zincite (OZn), Cu–S complex (Cu_Zn–S_O), charge +2, spin 1/2, about C1 symmetry, nucleus: S with 1 O at 1.65 Å, 1 Cu at 2.18 Å and 2 Zn at 2.38 to 2.41 Å, part of the defect, 2.18 Å from the atom with the most spin; HSE06 hybrid DFT (remark: the isotropic part lacks core polarization); isotropic ³³S hyperfine constant 42.7 MHz; b(³³S) [A∥ = a + 2b] 22.4 MHz
Au on Si's site with added H near the interface of SiO2 on Si0.75Ge0.25(001) strained to Si, 3.6 Å into the Si0.75Ge0.25 from interface 1; r2SCAN meta-GGA (remark: one site in one model; not checked against measurements); E_bind(H) referenced to H interstitial 8.3 Å deep in Si0.75Ge0.25, E_F at valence-band maximum of Si0.75Ge0.25, positive for binding 1.10 eV; ΔE_b (positive if bound) with respect to H_i 8.3 Å deep in the Si0.75Ge0.25, E_F at midgap(Si0.75Ge0.25) 1.16 eV; energy to release H into an interstitial site 8.3 Å into Si0.75Ge0.25, Fermi level at the Si0.75Ge0.25 conduction-band minimum 0.88 eV
Au(100) slab, initially bare, with S surface coverage of 5.9 atoms per square nanometre, reaction S(g) → S(surface), 1.34 nm² surface cell; rev-vdW-DF2//r²SCAN+rVV10 (remark: r2SCAN+rVV10 missed its lab check; a rebuilt layer, which a real surface needn't reach); mean reaction energy between zero coverage and this coverage -3.64 eV
gas-phase dissociation CoCp(CO)(NCMe)⁺ → CoCp(NCMe)⁺ (rearranged) + CO, NCMe: acetonitrile; ωB97M-V//ωB97X-D3(BJ) (remark: not checked against measurements; the double hybrid and the other functionals disagree); energy change on dissociation at 0 K 0.96 eV